Task: estimate the PBEsol result for MgIn2SiO6 (space group R-3).
Answer: lowest zone-center optical phonon frequency (negative if imaginary) 101.7 cm^-1, mean electronic dielectric constant ε_∞ 4.351, orientationally averaged refractive index in the long-wavelength limit 2.086 and optical anisotropy Δn (n_e − n_o) -0.056

Q: What does r2SCAN give for orthorhombic IrCoRhAl4 (space group Amm2) (-2% biaxial strain in the (001) plane)?
A: The maximum first-shell bond length around aluminum is 3.021 angstrom and the relative change in the (001) interplanar spacing is 1.165 %.

Task: estimate the r2SCAN result for TaMo3 (space group Immm) (+2% uniaxial strain along [001]).
Answer: V/N 16.3 Å^3/atom

Q: What does SOGGA11 give for rhombohedral Pd3In2Sn3 (space group R-3m)?
A: The density of states N(E) averaged over approximately E_F ± 0.2 eV is 0.387 states/eV per atom.